Simulation summary

1. Sb₃AsS₆, substitutional Te impurity at the S site (site 4 of 6) in a sheet, 1 in 18: DFT (r2SCAN) (remark: doubtful: it relaxed to a cell whose proportions differ from the given one's by over 8%) ionization energy 5.83 eV
2. germanium disulphide (space group I4̄2d), substitutional Si impurity at the S site, 1 in 20: DD-r2SCANH calculated widest gap near the Fermi level 2.435 eV, calculated gap between filled and empty levels 2.435 eV; vs experiment: undoped GeS2 (amorphous, glass): optical gap = 3.2 eV (approximate)
3. CsVSe₃ (110) surface (space group C222₁), 6.5 Å film: HISS calculated band gap 0.19 eV
4. ditungsten nitride (space group P6₃/mmc): DFT (r2SCAN) lattice constant a 2.851 Å, lattice constant c 10.32 Å
5. rubidium hexatitanate (space group C2/m): PBEsol+DMFT largest lasting moment of a d shell in the paramagnet 0.000 μB, largest instantaneous moment of a d shell 1.183 μB
6. MgMnBi₂S₄Cl₂ (010) surface (space group C2/m), 7.7 Å film: r2SCAN+rVV10 (remark: not the ground state) net magnetic moment 0.50 μB/atom
7. Ta4Nb (space group I4/m), (001) surface, 6.6 Å film: r2SCAN+SOC work function 3.79 eV
8. Ga₄Se₄TeS (space group Pmm2): hybrid DFT (HSE06) lattice constant a 7.162 Å, lattice constant b 7.168 Å, lattice constant c 11.13 Å, density 4.386 g/cm³, mean distance to the nearest neighbour 2.383 Å, mean distance from Ga to its 4 nearest neighbours 2.443 Å
9. BaAu₄As₂ (space group C2/m): rVV10 (remark: doubtful: it includes the strain energy of another functional's geometry) formation energy -0.31 eV/atom
10. pyrochlore-type lanthanum zirconium oxide, substitutional Fe impurity at the Zr site, 1 in 8: hybrid DFT (HSE06) lattice constant a 10.73 Å, mean distance from the doped site to its 6 nearest neighbours 1.976 Å, change in volume per atom -1.523 %
11. Ba₂CdSb₂ (space group Cmc2₁): DFT (r2SCAN) formation energy -1.08 eV/atom
12. TiMo3 (space group Cmmm), neutral Mo vacancy (next to 6 Mo and 2 Ti), 36-atom cell: DFT-PBEsol density of states within about 0.4 eV of the Fermi level 0.935 states/eV per atom
13. TiAl3-type VPt₃, substitutional Cu impurity at the vanadium site, 1 in 8: DFT-PBEsol (remark: doubtful: the cells may be in different spin or electronic states, so their differences needn't come from the stated change) spin polarisation near the Fermi level 2.36 %, net spin moment of the cell 0.282 μB, largest spin moment on one atom 0.531 μB
14. CsAuZnSe2 (space group Cmme): rev-vdW-DF2 bulk modulus 24 GPa
15. NaHCl₂ (space group Pnnm): DFT (r2SCAN) volume 20.5 Å³/atom
16. Sr2RhZn (space group R3m): hybrid DFT (HSE06) density of states within about 0.4 eV of the Fermi level 0.514 states/eV per atom
17. MoIr8 (space group I4/mmm), (100) surface, 8.1 Å film: hybrid DFT (HSE06) density of states within about 0.2 eV of the Fermi level 0.712 states/eV per atom
18. Cu2ZnBr4 (space group I-42m): hybrid DFT (HSE06) calculated smallest direct gap 2.862 eV
19. Rb2ReCl6 (space group Fm-3m), (111) surface, 23.0 Å film: DFT (r2SCAN) (remark: not the ground state) net magnetic moment 0.33 μB/atom
20. RbAgS₃ (space group C2/c): DFT (r2SCAN) hole mass (harmonic mean over directions) 1.739 m_e
21. Ba₃NbFe₂O₉ (space group P3̄m1), neutral vacancy on the Ba sublattice (site 1 of 2), 30-atom cell, from the pure elements: DFT (LDA) (remark: doubtful: it includes the strain energy of another functional's geometry) formation energy 8.56 eV
22. LaAg₂Zn, slab model of the (112̄0) surface, about 11 Å thick (on the ordered crystal's own axes), with Li for the outermost Ag: DFT (r2SCAN) work function 3.10 eV
23. BaY₃Ru (space group P6₃/mmc): DFT-PBEsol elastic constant C33 70.41 GPa, elastic constant C44 20.45 GPa, Poisson's ratio (Hill average) 0.217, longitudinal speed of sound in a polycrystal 3.374 km/s, transverse speed of sound in a polycrystal 2.029 km/s, elastic Debye temperature 211.0 K
24. lanthanum titanium trioxide (001) surface (space group C2/m), 11.7 Å film: AM05 ionization energy 1.39 eV